Crystal  System  Theory  Average nearest-neighbor distance ⟨dNN⟩ [Å]  Film thickness measured between the outermost atomic centers [Å]  Separation of the closest pair of atoms [Å]
bcc Au  (001)-oriented surface, 8.3 Å thick film  PBE  2.835  6.469  2.825